When Na10AsPO8Te2 (P-4m2) is calculated with HISS (remark: doubtful), the hole effective mass (harmonic mean over directions) is 1.718 m0.
We ran PBEsol on Mg4TeS3 (Amm2) and found that its hole effective mass (harmonic mean over directions) is 0.545 m0 and its maximum zone-centre vibrational frequency of the computational cell is 357.9 cm⁻¹.
We ran r²SCAN on GaAlSTeSe (P1) and found that its hole effective mass (harmonic mean over directions) is 0.539 m0, its G_Hill is 20.57 GPa, its VRH Young's modulus is 50.41 GPa, its mixing enthalpy with respect to Cc GaAlSSe2 and Cc GaAlSTe2 is 10.15 meV atom⁻¹, its Poisson's ratio (Hill) is 0.226 and its polycrystalline P-wave velocity is 3.735 km s⁻¹.
We ran PBEsol+U on BeCuGaSe3 (Cm) (remark: doubtful) and found that its hole effective mass (harmonic mean over directions) is 0.761 m0.
When MgZn2S2Se (Imm2) is calculated with LDA, the hole effective mass (harmonic mean over directions) is 0.429 m0.
When Ti2Ru3Sb2 (R3m) is calculated with N12, the hole effective mass (harmonic mean over directions) is 0.518 m0.
When Tl2ZnF4 (I4/mmm) is calculated with LDA, the hole effective mass (harmonic mean over directions) is 1.555 m0.
When HfZrSiGeO8 (I-4m2) is calculated with optB88-vdW, the hole effective mass (harmonic mean over directions) is 2.610 m0.
When a 2D form of YPSe4 (P-1) (2-layer) is calculated with LDA (remark: doubtful), the hole effective mass (harmonic mean over directions) is 1.913 m0.
We ran mBJ on Sr3Ca3HfO8 (C2/m) (remark: doubtful) and found that its hole effective mass (harmonic mean over directions) is 1.332 m0.
When Na5AsO4Te (P4/nmm) is calculated with HISS (remark: doubtful), the hole effective mass (harmonic mean over directions) is 1.746 m0.
We ran TASK on Al3GaTeSeS2 (Pm) and found that its hole effective mass (harmonic mean over directions) is 1.067 m0.